Simulation summary

When substitutional Al on the Sn site (Al_Sn) (site 6 of 8) in Au₅Cu₃Sn₈ (space group P3m1) (1-in-24 replacement) is calculated with r2SCAN+SOC (remark: doubtful: it includes the strain energy of another functional's geometry), the ΔE_sub is -0.13 eV.
When substitutional Mn on the Mg site (Mn_Mg) (site 6 of 6) in Mg₄YCu (space group Cmmm) (1-in-32 replacement) is calculated with PBEsol, the ΔE_sub is 1.22 eV.
We ran r2SCAN+SOC on substitutional Hf on the Sc site (Hf_Sc) (8-fold site) in Sc₅Ge₃ (space group P6₃/mcm) (1-in-20 replacement) and found that its ΔE_sub is 0.52 eV.
When substitutional P on the Se site (P_Se) in W₂SeTe₃ (space group P-3m1) (1-in-8 replacement) is calculated with PET-OMat-S (machine-learned potential) (remark: doubtful: it includes the strain energy of another functional's geometry), the ΔE_sub is 0.86 eV.
When substitutional Fe on the Nb site (Fe_Nb) in calcium pyroniobate (space group Fd-3m) (1-in-8 replacement) is calculated with r2SCAN (remark: doubtful), the ΔE_sub is 6.68 eV.
When substitutional Cd on the In site (Cd_In) in LaNiIn (space group P31m) (1-in-9 replacement) is calculated with PBEsol, the ΔE_sub is 0.45 eV.
When Te substituting for Br in Rb2CuAuCl2Br4 (space group I4/mmm) (1 in 12) is calculated with HSE06, the ΔE_sub is 1.67 eV.
We ran r2SCAN on substitutional Br on the Cl site (Br_Cl) in Fr₂AgInCl₆ (space group Fm-3m) (1-in-24 replacement) and found that its ΔE_sub is 0.37 eV.
We ran r2SCAN on substitutional Zn on the Cd site (Zn_Cd) in CuCd₂GaTe₄ (space group I-42m) (1-in-8 replacement) and found that its ΔE_sub is -0.02 eV.
We ran PET-OMAD-S (machine-learned potential) on Au substituting for Mg in MgHg3S4 (space group P-43m) (1 in 4) and found that its ΔE_sub is 3.45 eV.
We ran PBEsol on Sn substituting for In (site 1 of 2) in HfTiNi2Cu2In2 (space group P-4m2) (1 in 8) and found that its ΔE_sub is -0.35 eV.
We ran vdW-DF3-opt1 on substitutional Na on the Ca site (Na_Ca) in CaNiO₃ (space group R-3c) (1-in-8 replacement) (remark: doubtful: it includes the strain energy of another functional's geometry) and found that its ΔE_sub is 4.81 eV.
When Au substituting for Cu in a sheet of Cu2CrS4 (1 in 8) is calculated with PET-OMat-S (machine-learned potential), the ΔE_sub is 0.86 eV.
When substitutional Mn on the Zn site (Mn_Zn) in CdZnTe₂ (space group P-4m2) (1-in-8 replacement) is calculated with AM05 (remark: doubtful: it includes the strain energy of another functional's geometry), the ΔE_sub is 0.96 eV.
We ran LDA on substitutional I on the Cl site (I_Cl) (1-fold site) in potassium hexachloroniobate(IV) (space group P4/mnc) (1-in-24 replacement) (remark: doubtful: it includes the strain energy of another functional's geometry) and found that its ΔE_sub is 1.02 eV.
When substitutional Bi on the Ta site (Bi_Ta) in Ba₃Ta₄O₁₂ (space group Im-3m) (1-in-8 replacement) is calculated with PBEsol, the ΔE_sub is 5.41 eV.
When substitutional Bi on the W site (Bi_W) in Nb₃WMo₄ (space group P4/mmm) (1-in-4 replacement) is calculated with HSE06, the ΔE_sub is 2.96 eV.
When substitutional W on the Nb site (W_Nb) (site 2 of 2) in Hf₂Nb₃C₅ (space group C2/m) (1-in-9 replacement) is calculated with r2SCAN, the ΔE_sub is 1.65 eV.
We ran r2SCAN on substitutional Pb on the In site (Pb_In) in wolframite-type indium vanadate (space group P2/c) (1-in-4 replacement) and found that its ΔE_sub is 2.31 eV.
We ran SCAN+rVV10 on substitutional Cd on the Ga site (Cd_Ga) (site 2 of 2) in In₂Ga₃AlAs₆ (space group P-4m2) (1-in-6 replacement) (remark: doubtful: it includes the strain energy of another functional's geometry) and found that its ΔE_sub is 1.04 eV.
When substitutional Al on the Si site (Al_Si) in Ge₅Si (space group P31m) (1-in-6 replacement) is calculated with PBEsol (remark: doubtful), the ΔE_sub is 0.28 eV.
We ran SevenNet-0 (machine-learned potential) on substitutional Cu on the Co site (Cu_Co) in Co₂HfSi₂ (space group I4/mmm) (1-in-10 replacement) and found that its ΔE_sub is 0.86 eV.
We ran r2SCAN on substitutional Al on the B site (Al_B) (3-fold site) in Ti₃B₄ (space group C2/m) (1-in-20 replacement) and found that its ΔE_sub is 3.84 eV.
When substitutional Nb on the Ta site (Nb_Ta) in wolframite-type scandium tantalate (space group P2/c) (1-in-4 replacement) is calculated with PBEsol, the ΔE_sub is 0.65 eV.
When substitutional La on the Nb site (La_Nb) in beta-diniobium carbide (space group P-31m) (1-in-18 replacement) is calculated with PBEsol, the ΔE_sub is 3.45 eV.
We ran LDA on Cd substituting for Sc in Ba2ScAgO4 (space group P4/mmm) (1 in 4) (remark: doubtful: it includes the strain energy of another functional's geometry) and found that its ΔE_sub is 8.14 eV.
We ran r2SCAN on Zn substituting for Ga (site 3 of 3) in LaGa3 (space group C2/m) (1 in 24) and found that its ΔE_sub is 0.02 eV.
We ran rVV10 on substitutional Mo on the Ru site (Mo_Ru) in Ru₂Al₃ (space group I4/mmm) (1-in-10 replacement) (remark: doubtful: it includes the strain energy of another functional's geometry) and found that its ΔE_sub is 1.74 eV.
We ran PBEsol on substitutional Ag on the Ni site (Ag_Ni) (next to 6 Co, 4 Cr and 2 Ni) in Cr₂Co₃Ni₃ (space group Pmmm) (1-in-12 replacement) (remark: doubtful) and found that its ΔE_sub is 1.82 eV.
When substitutional Ni on the Ir site (Ni_Ir) in IrPtSn₄ (space group P4/mmm) (1-in-4 replacement) is calculated with PET-OMat-S (machine-learned potential), the ΔE_sub is 0.52 eV.
We ran r2SCAN on Re substituting for Pd (site 1 of 2) in D022 NbPd3 (space group I4/mmm) (1 in 27) and found that its ΔE_sub is 1.34 eV.
When substitutional Pb on the Al site (Pb_Al) (site 3 of 3) in HfNi₄Al₃ (space group P4/mmm) (1-in-12 replacement) is calculated with r2SCAN+SOC (remark: doubtful: it includes the strain energy of another functional's geometry), the ΔE_sub is 2.70 eV.